DFT results

Crystal & Symmetry & System & Theory & Result & experiment \\
\hline
Lu2Zr2Se7 & Fd-3m & - & SevenNet-l3i5 (machine-learned potential) & polycrystalline longitudinal elastic wave velocity vl 4.008 km s⁻¹; transverse sound velocity vt of the polycrystalline aggregate 1.797 km s⁻¹; Debye temperature (elastic) 201.4 K & - \\
InAl2N3 & P-3m1 & at 9 GPa & LAK & calculated direct gap Eg,dir 4.150 eV & - \\
Sr2ZnSeO6 & Fm-3m & - & GGA-PBEsol & formation energy -1.89 eV/atom & - \\
In3WTe2 & I4/mmm & - & DFT-LDA & electronic DOS in a window of about ±0.2 eV centered on the Fermi energy 0.838 states/eV per atom & - \\
NbVFe & Imma & -2.4% (010) biaxial strain & PET-OMat-S (machine-learned potential) & min. optical phonon freq. at Γ (imag. as negative) 114.2 1/cm & - \\
Sr2LaSbO6 & C2/m & - & MACE-MPA-0 (machine-learned potential) & min. optical phonon freq. at Γ (imag. as negative) 63.24 1/cm & - \\
YVO4 & Cmcm & - & HISS+SOC & calculated Eg 5.62 eV & YVO4 (I41/amd): optical gap 4.0 eV (approximate absorption edge) \\
PbGe2Si3N8 & R-3m & - & PET-OMat-S+D3(BJ) (machine-learned potential) & min. optical phonon freq. at Γ (imag. as negative) 124.3 1/cm; lattice thermal conductivity (κxx + κyy + κzz)/3 at 300 K 16.20 W/mK; 300 K lattice thermal conductivity (LTC) transverse to the c axis 13.65 W/mK; κL along the c axis at 300 K 21.31 W/mK; average κL at 300 K (isotopically pure) 16.59 W/mK & - \\